r2SCAN run on Cd2Hg2S2SeTe in Amm2 finished: mean distance from Hg to its 4 nearest neighbours = 2.673 Å
PBEsol run on monoclinic Cd4ZnHgS4Se2 in Cm finished: mean distance from Hg to its 4 nearest neighbours = 2.590 Å, mean distance from Zn to its 4 nearest neighbours = 2.395 Å
r2SCAN run on Cd4ZnHgS6 in Cm finished: mean distance from Hg to its 4 nearest neighbours = 2.562 Å, mean distance from Zn to its 4 nearest neighbours = 2.356 Å
PBEsol run on monoclinic ordered Cd0.6Zn0.3Hg0.1Se0.2Te0.8 in Pm finished: mean distance from Hg to its 4 nearest neighbours = 2.798 Å, mean distance from Zn to its 4 nearest neighbours = 2.660 Å
r2SCAN run on monoclinic ordered Cd0.25Mg0.125Hg0.375Zn0.25S in C2 finished: mean distance from Hg to its 4 nearest neighbours = 2.569 Å, mean distance from Mg to its 4 nearest neighbours = 2.452 Å
HSE06 run on monoclinic ordered Cd0.5Hg1.5GeTe4 in C2 finished: mean distance from Hg to its 4 nearest neighbours = 2.844 Å, mean distance from Cd to its 4 nearest neighbours = 2.846 Å